GGA-PBEsol predicts that YRhH6 in R-3m (-3% uniaxial strain along [0001]) has an E_strained − E_unstrained of 2.484 meV/atom and a uniaxial stress (+ tensile, − compressive) of -3.374 GPa.